DFT-PBEsol run on HfTa3Si2 (Fmm2) finished: compression modulus = 205 GPa
DFT (r2SCAN) run on Ta3TiRh4 (No. 139) finished: min. optical phonon freq. at Γ (imag. as negative) = 73.94 1/cm
DFT-PBEsol run on MgPt2Ga (No. 123) finished: c13 = 135.4 GPa, c33 = 231.7 GPa, c44 = 73.10 GPa, Poisson's ratio (Voigt–Reuss–Hill average) = 0.319, polycrystalline P-wave velocity = 4.422 km s⁻¹, speed of sound (shear waves, polycrystal) = 2.279 km s⁻¹
r²SCAN+SOC run on SbGa3Se4TeS (No. 8) (remark: doubtful: it includes the strain energy of another functional's geometry) finished: heat of formation = -0.5 eV per atom